DFT results

* Na<sub>2</sub>LaYO<sub>4</sub> in C2/m, no. 12, -3% strain applied along the [100] axis: r2SCAN maximum first-shell bond length around lanthanum 2.439 Å, strain averaged over the two transverse directions 0.417 %
* orthorhombic LaScO<sub>3</sub> in Pnma, no. 62, +3% strain applied along the [001] axis: PBEsol maximum first-shell bond length around lanthanum 2.889 Å, strain averaged over the two transverse directions -0.945 %
* La<sub>2</sub>Ru<sub>6</sub>InSi<sub>3</sub> in Pmm2, no. 25, -1.5% strain applied along the [001] axis: PBEsol (remark: doubtful) maximum first-shell bond length around lanthanum 3.742 Å
* LaBi<sub>3</sub>O<sub>8</sub> in Cm, no. 8, +4.5% (100) biaxial strain: r2SCAN maximum first-shell bond length around lanthanum 2.766 Å, lattice strain perpendicular to the (100) planes -2.820 %
* LaScS<sub>3</sub> in Pnma, no. 62, -0.75% (010) biaxial strain: PBEsol maximum first-shell bond length around lanthanum 3.307 Å, lattice strain perpendicular to the (010) planes 0.612 %
* AuLaCaSi3 in Amm2, No. 38, (001) plane strained biaxially by -0.75%: r2SCAN maximum first-shell bond length around lanthanum 3.306 Å, lattice strain perpendicular to the (001) planes 0.425 %
* LaBN<sub>2</sub> in P-1, no. 2, -3% (010) biaxial strain: PBEsol maximum first-shell bond length around lanthanum 3.010 Å, lattice strain perpendicular to the (010) planes 2.884 %
* ordered LaNiGa<sub>1.5</sub>Al<sub>0.5</sub> in Amm2, no. 38, -3% (010) biaxial strain: PBEsol maximum first-shell bond length around lanthanum 3.272 Å, lattice strain perpendicular to the (010) planes 1.796 %
* La4LuSc3O12 in P-1, +2% uniaxial strain along [001]: r2SCAN maximum first-shell bond length around lanthanum 3.051 Å, strain averaged over the two transverse directions -0.546 %
* La4B2N5 in C2/m, +0.8% uniaxial strain along [100]: PBEsol maximum first-shell bond length around lanthanum 2.994 Å, strain averaged over the two transverse directions -0.217 %
* LaF3 in Pnma, +1% uniaxial strain along [100]: PBE maximum first-shell bond length around lanthanum 2.538 Å, strain averaged over the two transverse directions -0.417 %
* La<sub>2</sub>LuAl<sub>3</sub>O<sub>9</sub> in Cmmm, no. 65, at a pressure of 5 GPa: PBE maximum first-shell bond length around lanthanum 2.760 Å, ΔV/V<sub>0</sub> -2.388 %
* Ta2ScLaO8 in Cm, No. 8, (001) plane strained biaxially by -1%: PBEsol maximum first-shell bond length around lanthanum 2.608 Å, lattice strain perpendicular to the (001) planes 0.647 %
* LaCo5 in Cccm, -1.2% uniaxial strain along [010]: LDA maximum first-shell bond length around lanthanum 3.166 Å, strain averaged over the two transverse directions 0.472 %
* La2Ti2O7 in Cmc21, -1% biaxial strain in the (010) plane: PBEsol maximum first-shell bond length around lanthanum 3.017 Å, lattice strain perpendicular to the (010) planes 0.784 %
* NaLaAg<sub>2</sub>Zn<sub>2</sub> in Cm, no. 8, -1.6% strain applied along the [010] axis: PBEsol maximum first-shell bond length around lanthanum 3.769 Å, strain averaged over the two transverse directions 0.589 %